Computed values

AM05 gives a (101) film of Fe4CoSi (about 11 Å thick (on the ordered crystal's own axes), with Os for the outermost Fe) an average DOS within approximately ±0.2 eV of the Fermi level of 1.060 states/eV per atom, a spin polarization near the Fermi level of 5.66 % and a maximum local spin moment of 2.651 Bohr magnetons.